Computed values

- Mg2AuZn3 (Fmmm), neutral Au_Mg (next to 2 Au, 2 Mg and 10 Zn), simulation box of 36 atoms: r2SCAN mean radial displacement of the defect's first coordination shell (positive outward) -0.022 Å, max. displacement of host atoms 0.102 Å
- Ga4PAs3 (P3m1), neutral Vac_As (site 2 of 6), simulation box of 48 atoms: r2SCAN mean radial displacement of the defect's first coordination shell (positive outward) -0.267 Å, max. displacement of host atoms 0.289 Å
- LaScZn4 (F-43m), neutral Vac_Zn, simulation box of 24 atoms: r2SCAN mean radial displacement of the defect's first coordination shell (positive outward) 0.023 Å, max. displacement of host atoms 0.077 Å
- TaNb2 (Cmmm), neutral Ta_Nb (next to 4 Nb and 4 Ta), simulation box of 24 atoms: r2SCAN mean radial displacement of the defect's first coordination shell (positive outward) 0.009 Å, max. displacement of host atoms 0.023 Å
- CrPd14Ag (P4/mmm), neutral Vac_Pd (site 1 of 5), simulation box of 32 atoms: PBEsol mean radial displacement of the defect's first coordination shell (positive outward) -0.042 Å, max. displacement of host atoms 0.043 Å
- K2HfPoO6 (Fm-3m), neutral Hf_K, simulation box of 30 atoms: r2SCAN mean radial displacement of the defect's first coordination shell (positive outward) -0.324 Å, max. displacement of host atoms 0.510 Å
- Y2Ir3PdGa4 (P-4m2), neutral Vac_Ga (site 1 of 3), simulation box of 30 atoms: r2SCAN mean radial displacement of the defect's first coordination shell (positive outward) -0.688 Å, max. displacement of host atoms 0.700 Å
- SnGe3Si6 (Imm2), neutral Si vacancy (site 6 of 6), 30-atom cell: r2SCAN (remark: doubtful: a label or description may not fit the structure that was computed) mean radial displacement of the defect's first coordination shell (positive outward) -0.583 Å
- CrMn3S6 (R-3), neutral Vac_Mn (site 2 of 2), simulation box of 30 atoms: PBEsol mean radial displacement of the defect's first coordination shell (positive outward) -0.025 Å, max. displacement of host atoms 0.162 Å
- Y5Ni2Bi (Fmmm), neutral Ni-on-Y antisite (14-fold site), 32-atom cell: r2SCAN mean radial displacement of the defect's first coordination shell (positive outward) -0.128 Å, max. displacement of host atoms 0.326 Å
- wolframite-type FeVO4 (P2/c), neutral Fe vacancy, 24-atom cell: r2SCAN (remark: not the ground state) mean radial displacement of the defect's first coordination shell (positive outward) 0.162 Å, max. displacement of host atoms 0.295 Å
- NbRhCu4 (F-43m), neutral Vac_Cu, simulation box of 24 atoms: r2SCAN mean radial displacement of the defect's first coordination shell (positive outward) -0.142 Å, max. displacement of host atoms 0.169 Å
- TiPtAu (I4mm), neutral Ti_Au, simulation box of 27 atoms: r2SCAN mean radial displacement of the defect's first coordination shell (positive outward) -0.021 Å, max. displacement of host atoms 0.291 Å
- Cs5CuBi2 (R-3m), neutral Vac_Cs (14-fold site), simulation box of 32 atoms: r2SCAN mean radial displacement of the defect's first coordination shell (positive outward) -0.098 Å, max. displacement of host atoms 0.258 Å
- In3GaS4 (Pm), neutral Vac_S (site 4 of 4), simulation box of 32 atoms: PBEsol mean radial displacement of the defect's first coordination shell (positive outward) -0.334 Å, max. displacement of host atoms 0.422 Å
- Ti6Ir7Al16 (Fm-3m), neutral Vac_Ir (site 2 of 2), simulation box of 29 atoms: r2SCAN mean radial displacement of the defect's first coordination shell (positive outward) -0.008 Å, max. displacement of host atoms 0.130 Å
- SnGe13 (R3m), neutral Vac_Ge (site 12 of 13), simulation box of 42 atoms: r2SCAN mean radial displacement of the defect's first coordination shell (positive outward) -0.311 Å, max. displacement of host atoms 0.354 Å
- GaAlS3 (Cmc2_1), neutral Vac_Al, simulation box of 30 atoms: r2SCAN+D3(BJ) mean radial displacement of the defect's first coordination shell (positive outward) 0.048 Å, max. displacement of host atoms 0.350 Å
- In8P3As5 (P3m1), neutral As vacancy (site 2 of 5), 48-atom cell: r2SCAN mean radial displacement of the defect's first coordination shell (positive outward) -0.360 Å, max. displacement of host atoms 0.366 Å
- Ru5Ir (P-62m), neutral Ru_Ir, simulation box of 36 atoms: r2SCAN mean radial displacement of the defect's first coordination shell (positive outward) -0.011 Å, max. displacement of host atoms 0.011 Å
- TaNb3C4 (Pm-3m), neutral Vac_C (next to 6 Nb), simulation box of 32 atoms: r2SCAN mean radial displacement of the defect's first coordination shell (positive outward) 0.115 Å, max. displacement of host atoms 0.115 Å
- Na2LiRhH6 (Fm-3m), neutral Vac_Na, simulation box of 40 atoms: r2SCAN mean radial displacement of the defect's first coordination shell (positive outward) 0.158 Å, max. displacement of host atoms 0.242 Å
- Na3AuIn2 (Fd-3m), neutral Vac_Au, simulation box of 24 atoms: r2SCAN mean radial displacement of the defect's first coordination shell (positive outward) -0.033 Å, max. displacement of host atoms 0.052 Å
- Zr2Ge3SiN8 (Imm2), neutral Vac_Ge (4-fold site), simulation box of 28 atoms: r2SCAN (remark: doubtful: the cell, or its vacuum, may be too small for this result) mean radial displacement of the defect's first coordination shell (positive outward) 0.296 Å, max. displacement of host atoms 0.494 Å